First-principles data

As2Sc3Se in Immm
functional: DFT (r2SCAN)
mean atomic volume: 20 A^3/atom

BaN2Ti in P4/nmm
functional: r2SCAN+rVV10
E_f: -1.6 eV atom⁻¹

Fe3Co4Ge in R-3m
functional: DFT (r2SCAN)
net spin moment: 2.0 μ_B/atom

Fe5Si in P-3m1
functional: r2SCAN, from the optical spectrum
intraband plasma frequency: 5.26 eV

NaO4V2 in Pmmn
functional: hybrid DFT (HSE06)
E_f: -2.5 eV atom⁻¹

ScHf3N in Pmn21
functional: DFT (r2SCAN)
incompressibility: 120 GPa

Mn4N3 in I4/mmm
functional: DFT (r2SCAN)
incompressibility: 140 GPa

SbTe4Y5 in I4/m
functional: r2SCAN+rVV10
mean atomic volume: 29 A^3/atom

ScAsTe in Pnma
functional: DFT (r2SCAN)
EPC constant λ at an n-type doping level of 0.1 electrons/atom (r2SCAN): 0.58
Allen-Dynes logarithmic average frequency ωln for n-type doping of 0.1 carriers per atom, calculated with r2SCAN: 12.2 meV
superconducting Tc from an anisotropic r2SCAN calculation with 0.1 extra electrons/atom: 3.2 K
r2SCAN superconducting transition temperature at a doping of 0.1 electrons per atom: 2.7 K

GaO6Y3 in Cmc21
functional: r2SCAN+rVV10
phonon thermal conductivity κph in the direction where it is highest, from the Boltzmann equation with r2SCAN at 300 K: 8.33 W/(m·K)

Ti4V3 in R-3m
functional: DFT (r2SCAN)
mean atomic volume: 16 A^3/atom

Cs4P2Se9 in C2/c, (11-2)-oriented surface
functional: r2SCAN+rVV10
remark: may be polar
surface energy σ: 0.3 J/m2

Ca2In2S5 in P-3m1
functional: DFT (r2SCAN)
E_f: -1.5 eV atom⁻¹

CaO6Si2V in C2/c
functional: Boltzmann equation in r2SCAN+U
proportion of κ_lat due to intermode phonon tunnelling at 300 K (Boltzmann transport, r²SCAN+U): 6.72 %
average phonon linewidth-to-frequency ratio at 300 K from the Boltzmann transport equation with r2SCAN+U: 1.23 %

Ag2S2SnTe in Cmc21, (110)-oriented surface
functional: r2SCAN+rVV10
remark: perhaps lowered by a distortion
surface energy σ: 0.4 J/m2

B-type O3Sc2
functional: DFT (r2SCAN)
phonon thermal conductivity κph in the direction where it is highest, from the Boltzmann equation with r2SCAN at 300 K: 7.79 W/(m·K)